Simulation summary

Compound	Theory	Density [g/cm³]	Cohesive energy [eV/atom]	States at Fermi level [per eV per atom]
Tl-1201 (CuO₅Sr₂Tl)	r²SCAN	7.11	4.44	0.32